Crystal	Symmetry	Case	Functional	Result	experiment
ZrTi2O6	P1, No. 1	-	r²SCAN+U	ρ 4.78 g/cm3; E_compound − E_competing phases 31 meV per atom	ZrTi2O6 (srilankite, Pbcn): density = 4.77 g/cm³
Nb5GaSi2	I4/mcm, No. 140	-	r²SCAN	ρ 7.47 g/cm3; E_compound − E_competing phases -26 meV per atom; energy of cohesion 6.20 eV/atom; N(EF) 0.28 per eV per atom	-
Ba2AlSe4	P21/c, No. 14	-	r²SCAN+rVV10	ρ 4.83 g/cm3; E_compound − E_competing phases -7 meV per atom; energy of cohesion 4.53 eV/atom	-
Y3Pt7Si4	C2/m, No. 12	-	r²SCAN	ρ 12.17 g/cm3; E_compound − E_competing phases 14 meV per atom; energy of cohesion 6.23 eV/atom; N(EF) 0.33 per eV per atom	-
Ru2O5	C2/c, No. 15	-	r²SCAN	ρ 6.33 g/cm3; E_compound − E_competing phases -6 meV per atom; energy of cohesion 4.84 eV/atom; N(EF) 0.05 per eV per atom	-
Lu3Co11B4	P6/mmm	-	r²SCAN	ρ 9.78 g/cm3; E_compound − E_competing phases 31 meV per atom; energy of cohesion 5.30 eV/atom; N(EF) 0.61 per eV per atom	-
LaTaN3	P21/c, No. 14	-	r²SCAN	ρ 8.79 g/cm3; E_compound − E_competing phases 59 meV per atom; energy of cohesion 6.62 eV/atom	-
Rh4B	P4/mbm	no spin	r²SCAN	ρ 10.70 g/cm3; energy of cohesion 5.46 eV/atom; N(EF) 1.313 per eV per atom	-
ordered Sn0.875Si0.125O2	Immm, No. 71	-	r²SCAN	ρ 6.68 g/cm3; E_compound − E_competing phases 71 meV per atom; energy of cohesion 4.94 eV/atom	-
Cs2HfF6	P-3m1, No. 164	-	r²SCAN	ρ 5.27 g/cm3; E_compound − E_competing phases -43 meV per atom; energy of cohesion 5.16 eV/atom	-
ordered CdTe0.2Se0.8	I-4m2, No. 119	-	r²SCAN+rVV10	ρ 5.65 g/cm3; E_compound − E_competing phases 8 meV per atom; energy of cohesion 2.67 eV/atom	-
full-Heusler Fe2TiSi	-	-	r²SCAN+rVV10	ρ 6.97 g/cm3; E_compound − E_competing phases -50 meV per atom; energy of cohesion 5.45 eV/atom	-
Cu(C5H3O2N2)(N3)	C2/c, No. 15	-	r²SCAN+rVV10	ρ 2.17 g/cm3; E_compound − E_competing phases 315 meV per atom; energy of cohesion 5.05 eV/atom	-
CaAgO2	C2/m, No. 12	-	r²SCAN	ρ 5.60 g/cm3; E_compound − E_competing phases -12 meV per atom; energy of cohesion 4.39 eV/atom	-
Mg2IrGe2	C2/m, No. 12	-	r²SCAN	ρ 7.16 g/cm3; E_compound − E_competing phases 27 meV per atom; energy of cohesion 4.06 eV/atom; N(EF) 0.28 per eV per atom	-
NbSeS	P-3m1, No. 164	no spin	r²SCAN+rVV10	ρ 5.44 g/cm3; energy of cohesion 5.28 eV/atom; N(EF) 0.972 per eV per atom	-
Sc3SnN	Pm-3m	-	r²SCAN+rVV10	ρ 5.10 g/cm3; energy of cohesion 5.52 eV/atom; N(EF) 0.565 per eV per atom	-
Co2P5O16	P2/c	-	r²SCAN	ρ 3.05 g/cm3; energy of cohesion 5.10 eV/atom	-
Sm3TaO7	Cmcm	-	HSE06	ρ 8.05 g/cm3; E_compound − E_competing phases -23 meV per atom	-
Sc4In2N	Cmmm, No. 65	-	r²SCAN+rVV10	ρ 5.27 g/cm3; energy of cohesion 4.88 eV/atom; N(EF) 0.575 per eV per atom	-
Ca2TaMoO6	P21/m, No. 11	-	r²SCAN+U+rVV10	ρ 6.19 g/cm3; E_compound − E_competing phases -14 meV per atom	-
Ba2Ag5Al5	Cmmm, No. 65	-	r²SCAN	ρ 6.05 g/cm3; E_compound − E_competing phases 63 meV per atom; energy of cohesion 3.28 eV/atom; N(EF) 0.35 per eV per atom	-
FeCo3Ni3	R3m, No. 160	-	r²SCAN	ρ 8.98 g/cm3; E_compound − E_competing phases 85 meV per atom; energy of cohesion 4.68 eV/atom; N(EF) 0.79 per eV per atom	-
Sr4RhPt	C2/c, No. 15	-	r²SCAN	ρ 5.54 g/cm3; E_compound − E_competing phases 11 meV per atom; energy of cohesion 3.50 eV/atom; N(EF) 0.44 per eV per atom	-
Sc3CrO6	R-3, No. 148	-	r²SCAN	ρ 4.14 g/cm3; E_compound − E_competing phases -6 meV per atom; energy of cohesion 6.76 eV/atom	-
Sr3Pd4Sb4	Immm, No. 71	-	r²SCAN	ρ 6.94 g/cm3; E_compound − E_competing phases -1 meV per atom; energy of cohesion 3.84 eV/atom; N(EF) 0.41 per eV per atom	-
Ba11Sr4LaO16	I4/mmm, No. 139	-	r²SCAN0	ρ 5.93 g/cm3; E_compound − E_competing phases 53 meV per atom	-
Dy2O2(CN2)	P-3m1, No. 164	-	r²SCAN+rVV10	ρ 6.86 g/cm3; E_compound − E_competing phases -71 meV per atom	-
MgMo2O7	P21/c, No. 14	-	SCAN	ρ 3.49 g/cm3	-
KGdCu2P2	P-3m1, No. 164	-	r²SCAN	ρ 5.27 g/cm3; E_compound − E_competing phases -31 meV per atom; energy of cohesion 4.09 eV/atom; N(EF) 0.12 per eV per atom	-
BaTe2	I4/mcm, No. 140	-	r²SCAN+rVV10	ρ 5.61 g/cm3; E_compound − E_competing phases -7 meV per atom; energy of cohesion 3.82 eV/atom	-
K2ZnSb(SH)S3	P-1, No. 2	-	r²SCAN	ρ 2.94 g/cm3; E_compound − E_competing phases -9 meV per atom; energy of cohesion 3.13 eV/atom	-